monoclinic CuZnGaSe3 (No. 8)
functional: HISS
calculated band gap: 1.62 eV

orthorhombic BaPd4B (No. 62), neutral palladium self-interstitial (Pd_{i}), periodic cell with 24 atoms
functional: DFT-LDA
D(E) averaged from about 0.4 eV below to about 0.4 eV above E_F: 0.307 states/eV per atom

La2Cu9Mn3P7 (P-6), Sb substituting for P (next to 3 Cu and 6 Mn), 1 in 14
functional: DFT (PBEsol)
remark: not the ground state
D(E) averaged from about 0.4 eV below to about 0.4 eV above E_F: 0.441 states/eV per atom
electron spin polarization in an energy window around E_F: -15.29 %
net spin magnetization integrated over the cell: 20.27 μB
largest atomic spin magnetic moment: 3.087 μB

LaCoBN (P4/nmm), (100) surface, 9.2 Å film
functional: TASK
D(E) averaged from about 0.2 eV below to about 0.2 eV above E_F: 0.240 states/eV per atom

MgZn2S2Se (Imm2)
functional: vdW-DF2
directionally averaged hole effective mass (harmonic mean): 0.474 m_0

monoclinic NiAgCuAl4 (No. 6)
functional: DFT (PBEsol)
mass per unit volume: 5.655 g/cc
nearest-neighbor distance averaged over all atoms: 2.567 angstrom
cell parameter along the c axis: 14.53 angstrom
β (conventional cell): 96.48 °
average distance from Ag to its 12 nearest neighbors: 2.728 angstrom
average distance from Ni to its 12 nearest neighbors: 2.708 angstrom

cubic Y6Al2C (No. 225), (111) surface, film thickness 22.1 Å
functional: r2SCAN meta-GGA
nearest-neighbor distance averaged over all atoms: 2.611 angstrom
geometric slab thickness excluding atomic radii: 19.75 angstrom
minimum interatomic distance: 2.366 angstrom

orthorhombic MgRhIn2 (No. 63), (001) surface, film thickness 16.8 Å
functional: MS-PBEl
remark: doubtful: it includes the strain energy of another functional's geometry
surface energy per unit area: 1.01 J/m²

AuCu5 (P-62m), neutral Cu vacancy (next to 3 Au and 9 Cu), 36-atom cell, Cu-rich
functional: N12
remark: doubtful: it includes the strain energy of another functional's geometry
formation energy: 0.98 eV

trigonal NiCuSn2 (No. 164), (10-10) surface, film thickness 13.9 Å
functional: r2SCAN meta-GGA
D(E) averaged from about 0.2 eV below to about 0.2 eV above E_F: 0.461 states/eV per atom

trigonal ordered Zr0.5Ti0.5NbN2 (No. 156)
functional: vdW-DF3-opt1
D(E) averaged from about 0.4 eV below to about 0.4 eV above E_F: 0.340 states/eV per atom

Sr3Ca5 (R-3m), (11-20) surface, 4.0 Å film
functional: optB88-vdW
remark: doubtful: it includes the strain energy of another functional's geometry
surface energy per unit area: 0.50 J/m²

tetragonal Rb2N3I (No. 127), (100) surface, film thickness 9.3 Å
functional: DFT (PBEsol)
electron affinity: 1.38 eV

rhombohedral Ru5Rh (No. 155)
functional: DFT (PBEsol)
atomic volume: 13.3 Å³ per atom

Rh2Si (Pnma), Ga substituting for Si, 1 in 8
functional: r2SCAN+SOC
remark: doubtful: it includes the strain energy of another functional's geometry
energy of substitution: 0.84 eV

Hf3Zr3In (P63/m), neutral Hf-on-In antisite, 28-atom cell, from the pure elements
functional: HSE06 hybrid DFT
remark: doubtful: it includes the strain energy of another functional's geometry
formation energy: 0.54 eV